cyclo[CH₂CH₂CH₂CH₂CH₂]* on Al-terminated Ni₂Al₃(101̄1) by rev-vdW-DF2 (remark: this method missed its lab check on binding energies) → harmonic free energy of adsorption at 10 Pa (200 °C) 0.69 eV, harmonic free energy of adsorption at 10 Pa (300 °C) 0.92 eV, harmonic free energy of adsorption at 10 Pa (400 °C) 1.14 eV